We ran harmonic transition-state theory on optB88-vdW//rev-vdW-DF2 on the reaction PFO* → PO* + F* on Pt(111) (remark: the same calculation in rev-vdW-DF2 missed its lab check on barriers) and found that its log10 of the forward rate constant in s⁻¹ (200 °C) is 2.2, its log10 of the forward rate constant in s⁻¹ (300 °C) is 4.1, its log10 of the forward rate constant in s⁻¹ (400 °C) is 5.5 and its log10 of the backward rate constant in s⁻¹ (300 °C, per site at unit coverages) is 10.4. When substitutional N on the O site near the amorphous Al2O3/bixbyite In2O3(001) interface (in the bixbyite In2O3 region, d = 7.2 Å from interface 1) is calculated with TASK (remark: one site in one model; shallow levels aren't counted; the defect moves or rebonds away from this site), the stable charge with the Fermi level at the VBM of bixbyite In2O3 is 4 e. We ran RPBE//rev-vdW-DF2 on the reaction Ru(EtCp)2* → Ru(cyclo[C(CHCH3)CHCHCHCH])(EtCp)* + H* on Al-terminated RuAl(100) precovered with 1.9 (EtCp) per nm² (periodic surface cell of 1.61 square nanometres) (remark: the layer has a lower arrangement that the search missed; the layer rearranges into a higher form than its reference, and a lower one may exist; the search may have missed a lower arrangement of the layer) and found that its energy of the transition state relative to the gas-phase reactant is 3.12 eV and its energy of the transition state less that on the clean surface, both relative to the gas is 1.30 eV. We ran rev-vdW-DF2 on the band of the antisymmetric deformation of CH3 bonded to Ga (4 modes per cell) at the reacting site after the step O-SiMe3* + GaMe3 → O-GaMe2* + SiMe4 (earlier: SiMe3(NMe2) binds at O-H and loses NMe2 as HNMe2) on α-cristobalite SiO2(101) with 4.9 single silanols per nm² (1.6 nm² cell) (remark: not checked against measurements; the product may have lower forms) and found that its infrared intensity (per cell, field normal to the surface) is 4.0 km/mol. When a Ga atom (with a share of the trapped electrons; neighbours O at 1.87, 1.91 and 1.92 Å; nearest metal Zn at 2.49 Å; 1.89 Å from the defect) at an O vacancy holding one H (charge -1; as H on metal; the missing O was bonded to 1 Ga and 2 Zn; nearest metals Zn at 1.2 Å, Zn at 1.8 Å, Ga at 1.9 Å, Zn at 3.3 Å and Ga at 3.8 Å) in a-InGaZnO4 at a low density of 5.53 g/cm³ is calculated with r²SCAN (remark: a learned potential made the glass; it may ionize in a larger cell; metals trap two of the electrons, and in HSE06 such forms are almost never as stable as charge +1), the gain of s electrons in the atom's sphere (relative to the same atom without the defect) is 0.13. When a Zn atom (bonded to 5 O; 3.18 Å from the defect) at an O vacancy holding two H (charge +2; as one H on metal and a hydroxyl; the missing O was bonded to 2 In and 2 Zn; nearest metals Zn at 1.9 Å, In at 2.4 Å, Zn at 2.7 Å, In at 2.7 Å and Zn at 3.1 Å) in indium zinc oxide (amorphous, 1 In per 2 Zn) is calculated with r²SCAN (remark: not checked against measurements; a learned potential made the glass; without the cell's charged background, about 0.2 eV higher per unit of positive charge; with the core hole its sign may differ), the initial-state Zn 1s binding-energy shift (relative to its element's mean in the defect-free film) is 0.21 eV and the initial-state Zn 1s binding-energy shift (relative to the same atom without the defect) is 0.10 eV. We ran r²SCAN on C on Al's site next to C on Al's site in α-Al2O3 (space group R-3c) (charge -2, Ci symmetry, local vibrational mode: the 4th highest of 5, shared by the defect's C and C) and found that its angle of the motion from the c axis (for one of the defect's two C) is 65 degrees. We ran r2SCAN+rVV10 on C2H6 on the GaN(0001) surface with 3/4 ML OH and 1/4 ML H2O on the top Ga atoms (non-dissociative adsorption, θ = 0.95 nm⁻²) (remark: the slab has an unscreened polarization field; the surface is metastable, as it has a lower form) and found that its shortest nonbonded distance from adsorbate C to surface H is 2.56 Å, its largest change in C-C bond length on adsorption is 0.002 Å and its largest change in C-H bond length on adsorption is 0.002 Å. We ran r2SCAN with HSE06 band edges on Cu(Ti) in tetragonal perovskite TiBaO3 (remark: the perfect host is probably unstable at 0 K; not converged with the cell's size; less sure for a partly filled d or f shell; a charge may not be stable; the host's gap is unsure; this method missed its lab check) and found that its transition level above valence band (+1/0) is 0.43 eV and its transition level below conduction band (+1/0) is 2.87 eV. When SiH(NMe2)3 adsorbed on bare wurtzite ZnO(10-10) (coverage 0.75 per nm², reacted: split into SiC6H18N3 (on O and Zn) and H (on Zn), 1 Si-H bond opened) is calculated with RPBE-D3//r2SCAN+rVV10 (remark: not checked against measurements; other products may be lower), the reactive adsorption energy from the gas (negative if exothermic) is -2.69 eV. When the reaction Ni(CH2CHCH2)2* → Ni(CH2CHCH2)* + CH2CHCH2* on Ni/Si-terminated NiSi(111) precovered with 5.2 I per nm² (1.16 nm² cell) is calculated with harmonic transition-state theory on r2SCAN+rVV10//rev-vdW-DF2 (remark: the same calculation in rev-vdW-DF2 missed its lab check on clean surfaces' barriers; the saddle has no imaginary mode on a rigid slab; the surface itself rearranges; may be too fast, as any rise to the separated fragments isn't counted), the log10 of the reaction probability per collision from the gas (300 °C, if the layer doesn't block it) is -0.3. When Co(CH3N(CH2)CH2CH2N(CH3)CH3) adsorbed on Al/Co-terminated CoAl(110) precovered with 2.2 I per nm² (periodic surface cell of 0.91 square nanometres) is calculated with rev-vdW-DF2, the net Bader charge on the adsorbate is -0.38 e, the work function change on adsorption is -1.76 eV and the highest harmonic wavenumber of the adsorbate is 3036 cm-1. When an Al2Te3 monolayer (α-In2Se3 prototype) (in a form that is polar, but stacked as AbBaC, on the polar form's lattice) is calculated with GGA-PBEsol (remark: not checked against measurements; the gap closes away from the polar form, so it's sensitive to the k-mesh), the energy relative to the polar form is 6.95 meV per 5-atom cell. When vanadium incorporated on the Zn sublattice in ZnTe (space group F-43m, no. 216) (at the chemical-potential limit giving the lowest formation energy, Δμ(V) = -0.91 eV, Δμ(Zn) = -0.69 eV (elemental references)) is calculated with r2SCAN+rVV10 with HSE06 band edges (remark: not checked against measurements), the formation energy with Fermi level at valence band top (charge +1) is 0.35 eV, the formation energy with Fermi level at valence band top (charge 0) is 1.17 eV, the formation energy with Fermi level at valence band top (charge -1) is 3.30 eV and the formation energy with Fermi level in mid gap is 1.17 eV. When Fe_6/β-Si3N4(0001) (bare surface) (lowest-lying isomer found, unreacted with the support) is calculated with GGA-PBEsol (remark: the same calculation in r2SCAN+rVV10 missed its lab check; an atom lies within the surface; its magnetic state differs between methods; the surface is metastable, as it has a lower form; the flat form isn't level), the energy to detach one atom as an isolated adatom is -0.30 eV. When the recoil ejection of HfF4 from the surface of amorphous HfO2 with fluorine, reconstructed (outward kick normal to the surface on all of HfF4 including shared ligands, 2 Hf-O and 3 F-Hf bonds to the surface, Hf 1.90 Å below the highest atom, A = 1.19 nm², T = 0 K) is calculated with PBEsol on r2SCAN geometries (remark: not checked against measurements; a learned potential made the glass), the frozen-atom removal energy (to take neutral HfF4 far away with every atom frozen) is 12.18 eV.